Simulation summary

transition state of the gas-phase reaction MoH2Cp2 + C6H5OH → MoH(OC6H5)Cp2 + H2, singlet path; second reactant: a molecular model of a phenolic hydroxyl; surface modeled: an oxidised carbon mask, or a resist by ωB97X-D3(BJ) -> unsigned imaginary frequency νi 644 cm⁻¹, Mo···H separation in the additional bonding contact between the reactants 2.39 Å, Mayer bond order of the additional Mo–H bond between the two reactants 0.17, sum of Hirshfeld charges on the atoms of the first reactant 0.53 e
TS for the homogeneous vapor-phase exchange of ligands that converts TiCl4 and SiH2Cl2 into TiHCl3 and SiHCl3, singlet path by ωB97X-D3(BJ) -> unsigned imaginary frequency νi 48 cm⁻¹, Ti···Si separation in the additional bonding contact between the reactants 3.05 Å, Mayer bond order of the additional Ti–Si bond between the two reactants 0.22, sum of Hirshfeld charges on the atoms of the first reactant 0.07 e
transition state of the gas-phase reaction Mo(cyclo[CH2CHCHCHCHCHCH])(CO)2 + cyclo[NHSiH2NHSiH2] → MoH(cyclo[CH2CHCHCHCHCHCH])(cyclo[NSiH2NHSiH2])(CO)2, singlet path; second reactant: a molecular model of a silazane ring of two Si; surface modeled: silicon nitride by ωB97X-D3(BJ) -> unsigned imaginary frequency νi 893 cm⁻¹, C···H separation in the additional bonding contact between the reactants 1.76 Å, Mayer bond order of the additional C–H bond between the two reactants 0.15, sum of Hirshfeld charges on the atoms of the first reactant 0.28 e
transition state of the gas-phase insertion TiCpCl3 + SiCl2 → Ti(SiCl3)CpCl2, singlet path by ωB97X-D3(BJ) -> unsigned imaginary frequency νi 87 cm⁻¹, sum of Hirshfeld charges on the atoms of the first reactant 0.18 e
TS for the homogeneous vapor-phase exchange of ligands that converts ReF6 and Si2H6 into ReHF5 and SiH3SiH2F, doublet path by ωB97X-D3(BJ) -> unsigned imaginary frequency νi 202 cm⁻¹, Re···Si separation in the additional bonding contact between the reactants 3.01 Å, Mayer bond order of the additional Re–Si bond between the two reactants 0.20, sum of Hirshfeld charges on the atoms of the first reactant -0.16 e, α minus β electron population on the first reactant's atoms 1.00
the transition state of the gas-phase oxidative addition Ru(C2H5)Cp(CO) + H2 → RuH2(C2H5)Cp(CO), singlet path, step 1 of 2 by ωB97X-D3(BJ) -> unsigned imaginary frequency νi 112 cm⁻¹, sum of Hirshfeld charges on the atoms of the first reactant 0.00 e
the transition state of the gas-phase reaction MoO2Br2 + Si(OH)2(OSiH3)2 → MoO2(OSi(OH)(OSiH3)2)Br + HBr, singlet path; second reactant: a molecular model of a geminal silanol; surface modeled: silica by ωB97X-D3(BJ) (remark: another of the model's groups binds in the highest saddle, which may lie too low) -> unsigned imaginary frequency νi 625 cm⁻¹, Mo···H separation in the additional bonding contact between the reactants 2.54 Å, Mayer bond order of the additional Mo–H bond between the two reactants 0.12, sum of Hirshfeld charges on the atoms of the first reactant 0.04 e
transition state of the gas-phase protolysis Ni(CH2CHCH2)Cp + HCl → NiCpCl + CH3CHCH2, singlet path by ωB97X-D3(BJ) -> unsigned imaginary frequency νi 592 cm⁻¹, Ni···H separation in the additional bonding contact between the reactants 1.79 Å, Mayer bond order of the additional Ni–H bond between the two reactants 0.18, sum of Hirshfeld charges on the atoms of the first reactant 0.45 e